DFT results

- CuAlS2 (P42/m): HSE06 hybrid DFT mean distance to the nearest neighbour 2.192 Å
- Ge1 Zr3 (Pm-3n): DFT (PBEsol) density of states within about 0.2 eV of the Fermi level 1.320 states/eV per atom, shear modulus (Hill average) 45.09 GPa, Young's modulus (Hill average) 119.6 GPa, elastic constant C11 206.0 GPa, elastic constant C12 68.91 GPa, elastic constant C44 33.85 GPa
- Co1 Mo1 Ni2 Si4 W1 (C2), C2 order with 100% unlike pairs: r2SCAN+rVV10 density of states within about 0.4 eV of the Fermi level 0.452 states/eV per atom, energy relative to the Cm order -0.815 meV/atom
- HfIr5Sn4 (P4/mmm): DFT-LDA (remark: doubtful) density of states within about 0.2 eV of the Fermi level 0.649 states/eV per atom
- C3H6S (P21/c): r2SCAN+D3(BJ) density 1.243 g/cm³, mean distance to the nearest neighbour 1.147 Å, lattice constant a 10.02 Å, lattice constant b 4.054 Å, lattice constant c 10.03 Å, β of the conventional cell 103.4 °
- Au1 Ca2 I1 O2 (R-3m): TASK median energy of the optical transitions 8.465 eV
- As1 Br2 Cl1 Pb3 (P4/mmm): DFT (PBEsol) (remark: without LO-TO splitting) top optical phonon 111 cm-1
- O6 Sc1 Y3 (R-3): MACE-MPA-0 (machine-learned potential) shear modulus (Hill average) 63.37 GPa, Young's modulus (Hill average) 165.2 GPa, elastic constant C11 239.1 GPa, elastic constant C12 86.65 GPa, elastic constant C13 106.1 GPa, elastic constant C33 187.5 GPa
- F1 La2 N1 Se1 (C2/m): r2SCAN meta-GGA mean electron mass 1.04 m_e
- H4 K2 Mg1 (I4/mmm): SevenNet-0 (machine-learned potential) bulk modulus 29 GPa
- Mg2Al2MnS6 (C2/m): DFT (PBEsol) net moment 0.45 μB/atom
- Ba2Al2O5 (P4/mmm): DFT (PBEsol) (remark: doubtful) static permittivity 15.7
- Br2 I1 Sc1 (C2/m): DFT-LDA (remark: doubtful) hole mass (harmonic mean over directions) 0.769 m_e
- PbGe4SiN8 (I-4): r2SCAN meta-GGA volume 11.9 Å³/atom
- Pd6CuAuIn2 (P-1), -0.8% biaxial strain in the (001) plane: HSEsol+SOC computed band gap 0.00 eV
- Cd6 Sr1 Zn4 (P-6m2): MACE-MPA-0 (machine-learned potential) lowest optical phonon at the zone centre (negative if imaginary) 26.14 cm⁻¹
- Cr3 N4 Nb4 W1 (Amm2), +1% uniaxial strain along [100], other dimensions held: HSE06 hybrid DFT computed band gap 0.00 eV
- Au1 Y4 Zn1 (P4/mmm): BEEF-vdW volume 26.7 Å³/atom
- Mo5 Ta1 Ti1 W1 (I4mm): HSE06 hybrid DFT volume 15.7 Å³/atom
- Ag1 F3 Na2 (P-3m1): WC energy of formation -2.22 eV/atom
- Nb3MoSe2Te6 (P3m1), -1% uniaxial strain along [1-100]: r2SCAN+rVV10 volume 25.5 Å³/atom
- CoNi12Ag3 (P4/mmm): DFT (PBEsol) net moment 0.49 μB/atom
- As1 Br1 Po1 (P3m1): r2SCAN+D3(BJ) bulk modulus 38 GPa
- Ba1 H5 Rh1 Sr1 (Imm2): r2SCAN meta-GGA mean electron mass 0.66 m_e